InGaZnO<sub>4</sub> quenched into the amorphous state at 3 K ps⁻¹, O atom (bonded to 1 In and 2 Ga at 1.83 to 2.21 Å), quenched sample no. 7, free of defects; DFT (r2SCAN) (remark: such values missed their lab check; a learned potential made the glass); NQCC C_Q for ¹⁷O: 5.29 MHz; electric-field-gradient (EFG) asymmetry η: 0.77